DFT results

| crystal | space group | case | functional | remark | ²⁹Si isotropic hf coupling (Axx + Ayy + Azz)/3 [MHz] | anisotropic ²⁹Si hyperfine constant b (A∥ = a + 2b) [MHz] |
|---|---|---|---|---|---|---|
| diamond cubic Si | Fd-3m | interstitial Re, charge 0, spin 1/2, about D2 symmetry, nucleus: Si with 4 Si at 2.35 to 2.39 Å and 1 Re at 2.72 Å, 2.72 Å from the atom with the most spin, mean of 2 alike, the higher in isotropic coupling's size of 2 such | HSE06 hybrid DFT | sensitive to the k-mesh; rough, as it's sensitive to the k-mesh; the isotropic part lacks core polarization | 21.7 | -0.94 |
| Si2N2O | #36 | Al_Si, charge +1, spin 1, about C1 symmetry, nucleus: Si with 1 O at 1.60 Å and 3 N at 1.70 to 1.77 Å, 1.77 Å from the atom with the most spin, mean of 2 alike | r2SCAN on HSE06 geometries | the isotropic part lacks core polarization | 11.0 | -0.16 |
| β-Si3N4 | #176 | Ta_i, charge +2, spin 3/2, about S6 symmetry, nucleus: Si with 4 N at 1.72 to 1.79 Å, 3.47 Å from the atom with the most spin, mean of 6 alike | r2SCAN on HSE06 geometries | the isotropic part lacks core polarization | -8.50 | -0.47 |
| low quartz (SiO2) | - | Ir_Si, charge 0, spin 3/2, about C1 symmetry, nucleus: Si with 4 O at 1.61 to 1.62 Å, 3.18 Å from the atom with the most spin | HSE06 hybrid DFT | the isotropic part lacks core polarization | -2.83 | -0.77 |